Formula	Space group	Theory	Remark	Result
NbCu7	Fm-3m	HSE06 hybrid DFT	doubtful	volume 13.2 A^3/atom
FrCsMnF5	Pmmm	r2SCAN meta-GGA	-	magnetic moment per atom 0.00 μB per atom
Li2AgIn	F-43m	DFT (PBEsol)	-	ΔHf -0.31 eV/atom
BaYSe2F	P4/mmm	DFT (PBEsol)	-	bulk modulus K 60 GPa